First-principles data

RhNiP (F4̄3m); DFT-PBEsol; formation energy from the elements -0.68 eV atom⁻¹
BaIrCoB₂ (I4̄m2); DFT-r2SCAN; volume per atom 16.5 Å³/atom